Q: What does DFT (r2SCAN) give for the (110) surface plane of calcium fluoride (CaF2) (space group Fm-3m) (fluorite-type structure, 15.4 Å slab, with a stepped cut in a cell of 3.84 × 10.87 Å) (remark: may be a surface state)?
A: The depth of the highest filled level below the vacuum level is 7.66 eV.